the reaction AlH2(acac)* → AlH(acac)* + H* on Cu(111) (acac: acetylacetonate) was studied in rev-vdW-DF2 (remark: this method puts whole depositions too far uphill), where its reaction energy for separately adsorbed reactants and products equals -0.27 eV.
a single Co adatom on the Mo(110) surface whose outermost layer is one-quarter Ni was studied in transition-state theory on RPBE with r²SCAN+rVV10's prefactor (remark: not checked against measurements; the added element's arrangement is assumed), where its Γ_hop per path in the easiest direction at 25 °C equals 3000 s⁻¹, its Γ_hop per path in the easiest direction at 100 °C equals 210000 s⁻¹, its Γ_hop per path in the easiest direction at 250 °C equals 2.8e+07 s⁻¹ and its Γ_hop per path in the easiest direction at 400 °C equals 4.1e+08 s⁻¹.
Within transition-state theory on HSE06-D3(BJ)//r²SCAN+rVV10, the reaction Si3H8(g) → SiH(SiH3)2* + H* (dissociative adsorption) at two bonded surface atoms (bare Si and bare Si) on otherwise H-passivated Si(110) surface (A = 1.25 nm² per surface cell) (remark: r2SCAN+rVV10 missed its lab check on barriers) is found to have a base-10 logarithm of the rate constant (s⁻¹) at 800 °C, with the adsorbed state as the initial state of 11.0 and a base-10 logarithm of the rate constant (s⁻¹) at 1000 °C, with the adsorbed state as the initial state of 11.2.
the polar Pca2₁ phase of HfO2 with 3.12 cat.% Ni and compensating vacancies on 1.56% of O sites (stress-free, one SQS (Hf31NiO63), homogeneous switching, polar layers become spacers and spacers become polar) was studied in HSE06 on r²SCAN+rVV10 geometries (remark: not checked against measurements; may be too low, as this method's own top may lie elsewhere; another path to the same state is lower), where its polarization switching barrier equals 57.2 meV per formula unit.
interstitial H in amorphous In-Zn oxide (In:Zn = 5:1) (charge -1, with H bonded to In at 1.77 Å, Zn at 1.85 Å, and 2.27 Å from the nearest O) was studied in r2SCAN meta-GGA (remark: a learned potential made the glass; this method's wavenumbers just missed their lab check), where its highest-frequency H vibrational mode (harmonic) equals 1696 cm-1 and its Bader net charge on hydrogen equals -0.40 e.
Within r²SCAN+rVV10, the reaction F* + MoOCl4 → MoOFCl4* (bound by one of its O in the place of that F) on a-Al2O3 surface covered with fluorine at 7.2 atoms/nm² (A = 1.11 nm² per cell) (remark: not checked against measurements; one patch of a glass that a learned potential made; the slab has a lower form) is found to have a ΔE, separated reactants → adsorbed products of -0.70 eV.
Al at N's lattice site in an m-HfO2(010) stack between TiN(001) electrodes (2.4 Å off the electrode's outermost plane at interface 1, site: 5 Ti, 9.4×10¹³ per cm²) was studied in LAK (remark: one site in one model; the defect moves or rebonds away from this site; not checked against measurements), where its formation energy at the electrode's Fermi level (against fcc Al and N2 molecules) equals 3.23 eV.
Within PBEsol + Landauer transport, interstitial F at the Σ9 (221)[1-10] symmetric tilt grain boundary in CsCl-type RuAl (1.25 solute atoms per nm²) (remark: the same calculation in r2SCAN missed its lab check on pure metals' clean boundaries; may not be converged) is found to have a solute-induced increase in specific grain boundary resistance of 0.171 fΩ m², a specific resistance of 0.990 fΩ m², a mean reflection coefficient for electrons of 57.7 % and a Landauer conductance per unit cross-sectional area of 0.5827 ×10¹⁵ S/m².
O_i–O_i in alpha-quartz SiO2 in P3221, No. 154 (minimum-energy configuration at every charge state) was studied in HSE06 hybrid DFT (remark: the supercell may bias an open shell's anisotropy; depends on the cell's size; not checked against measurements), where its defect level E(0/-1) − Ev, hydrostatic strain with ΔV/V₀ = -1.5% equals 4.223 eV, its defect level E(0/-1) − Ev, hydrostatic strain with ΔV/V₀ = +1.5% equals 4.213 eV, its CTL (0/-1) referenced to the valence band edge, -2% in-plane biaxial strain on (001) equals 4.220 eV, its Fermi level above EV at which the stable charge state changes between 0 and -1, for the lowest-energy defect orientation at -1% strain under uniaxial stress along [100] equals 4.236 eV and its Fermi level above EV at which the stable charge state changes between 0 and -1, for the lowest-energy defect orientation at +1% strain under uniaxial stress along [100] equals 4.198 eV.
Within ωB97M-V//ωB97X-D3(BJ), the reaction Sn(NCO)4(g) + e⁻ → Sn(NCO)3⁺(g) + NCO(g) + 2e⁻ (remark: not checked against measurements) is found to have a thermodynamic energy threshold E_thr at 0 K of 12.12 eV.
Al on Si's site next to a vacancy of N in Si2N2O in Cmc21 (charge -1, spin 1/2, about C1 symmetry, nucleus: O with 2 Si at 1.62 to 1.65 Å, 1.65 Å from the atom with the most spin) was studied in r²SCAN on HSE06 geometries, where its oxygen-17 quadrupole coupling constant (QCC) equals -4.87 MHz and its spin density integrated over the atom's Voronoi cell equals 0.035 electrons.
Within r2SCAN meta-GGA, wurtzite GaN containing 8.33 at.% scandium relative to total cations ((0001) film, -3% biaxial strain, Ga44Sc4N48 SQS cell, homogeneous polarization switching via the h-BN-like structure) is found to have a c-axis spontaneous polarization, half the polarization change on switching of 142.7 μC/cm².
an adsorption layer of N(CH3)2 on the (021) facet of TiSi2 (C49 phase, silicon termination, cell edges a < c < b) (in-plane cell area 1.36 nm²) was studied in rev-vdW-DF2 (remark: not checked against measurements), where its coverage-dependent average formation energy per adsorbate, θ = 0.7 nm⁻², relative to CH4, NH3 and H2 in the gas phase equals 0.66 eV, its coverage-dependent average formation energy per adsorbate, θ = 1.5 nm⁻², relative to CH4, NH3 and H2 in the gas phase equals 0.69 eV, its coverage-dependent average formation energy per adsorbate, θ = 2.2 nm⁻², relative to CH4, NH3 and H2 in the gas phase equals 0.88 eV, its coverage-dependent average formation energy per adsorbate, θ = 2.9 nm⁻², relative to CH4, NH3 and H2 in the gas phase equals 0.98 eV, its coverage-dependent average formation energy per adsorbate, θ = 3.7 nm⁻², relative to CH4, NH3 and H2 in the gas phase equals 1.08 eV and its coverage-dependent average formation energy per adsorbate, θ = 4.4 nm⁻², relative to CH4, NH3 and H2 in the gas phase equals 1.17 eV.
Within transition-state theory on optB88-vdW//r²SCAN+rVV10 (no better than guessing on published processes), the initial uptake of HfCl4 after the inhibitor benzenethiol (100 Pa; a full layer wherever it stays) on clean W(110) vs. amorphous SiO2 with 4.1 OH/nm² (10 Pa precursor partial pressure) (remark: r2SCAN+rVV10 missed its lab check on sticking probabilities; first steps on ideal surfaces, not a film's selectivity; one patch of a glass that a learned potential made; the limits are for a further step that takes 1 s or no time; the slab has a lower form; this approach missed its lab check on selectivity; uptake on W(110) may be too high) is found to have a lower limit of log10 of the uptake-rate ratio W(110)/SiO2 at 150 °C of -6.9, a lower limit of log10 of the uptake-rate ratio W(110)/SiO2 at 250 °C of -9.0, a lower limit of log10 of the uptake-rate ratio W(110)/SiO2 at 350 °C of -10.3, an upper limit of the common logarithm of the uptake rate on W(110) divided by that on SiO2, 150 °C of 0.0, an upper limit of the common logarithm of the uptake rate on W(110) divided by that on SiO2, 250 °C of 0.0 and an upper limit of the common logarithm of the uptake rate on W(110) divided by that on SiO2, 350 °C of 0.1.
Within DFT (PBEsol), Al-for-N substitution in the TiN(001)/a-Al2O3/TiN(001) stack (at interface 1, 1.8 Å away from the last atomic plane of the electrode, bonded to 1×Al and 5×Ti, 8.6×10¹³ cm⁻²) (remark: one site in one model; the defect moves or rebonds away from this site; includes a wider rearrangement of the stack; not checked against measurements) is found to have a formation energy at the electrode's Fermi level (against fcc Al and N2 molecules) of 5.46 eV.
Within ωB97M-V//ωB97X-D3(BJ), the formation of the Si(NH2)2⁺/NH2⁻ ion pair in electron collisions with free Si(NH2)3 molecules (remark: not checked against measurements) is found to have a thermodynamic energy threshold E_thr at 0 K of 9.88 eV.